## amorphous HfO2 on amorphous SiO2, Hf atom (bonded to 5 O at 1.94 to 2.24 Å and 1 Si at 2.86 Å; 2.0 Å from the defect's centre; 1.2 Å into the amorphous HfO2 from the interface) at an O vacancy (charge 0; 0.3 Å into the amorphous HfO2 from the interface) in a stack
HSE06 ΔSCF results
remark: atoms' shifts narrowly missed their lab check; one small model of the interface; the frozen core made Hf's shifts 21% too large in test molecules
Hf 4f chemical shift relative to the same atom in the absence of the defect: -0.16 eV

## TiN(001)/monoclinic HfO2(010)/TiN(001) capacitor with excess oxygen (3.7 atoms/nm²), Hf atom (bonded to 5 O at 1.94 to 2.14 Å; 2.0 Å from the defect's centre; 3.2 Å into the monoclinic HfO2(010) from the electrode's outer plane) at an O vacancy (2.0 Å into the monoclinic HfO2(010) from the electrode's outer plane) in a stack
LAK ΔSCF on r2SCAN geometries results
remark: atoms' shifts narrowly missed their lab check; one small model of the interface; includes a wider rearrangement of the stack; atoms move off their sites; the defect has rebonded away from its first site; a final state screened by an electron from the metal, up to 1 eV under the poorly screened one; the shift's zero is unsure by a few tenths of an eV; the frozen core made Hf's shifts 21% too large in test molecules
Hf 4f XPS chemical shift relative to the average binding energy 3–5.5 Å from the metal electrode in defect-free monoclinic HfO2(010): -0.21 eV